Simulation summary

ωB97X-D3(BJ) run on gas-phase oxidative addition IrCp + CH3CH2I → Ir(C2H5)CpI finished: product C-I distance for the bond that was broken = 3.29 Å, Mayer's bond order for the ruptured carbon-iodine bond in the reaction product = 0.00, r(Ir–C) for the bond formed in the product = 2.06 Å, Mayer bond order between the newly bonded Ir and C atoms in the product = 0.87, r(Ir–I) for the bond formed in the product = 2.63 Å, Mayer bond order between the newly bonded Ir and I atoms in the product = 0.80
ωB97X-D3(BJ) run on transition state of the gas-phase oxidative addition NbCp(CO)3 + CH3CH2I → Nb(C2H5)CpI(CO)3, singlet PES finished: r(C–I) for the bond being broken = 2.63 Å, Mayer bond order of the breaking C–I bond = 0.50, Nb-C distance (forming bond) = 3.18 Å, Mayer bond order of the incipient Nb···C bond = 0.32, Nb-I distance (forming bond) = 2.86 Å, Mayer bond order of the incipient Nb···I bond = 0.77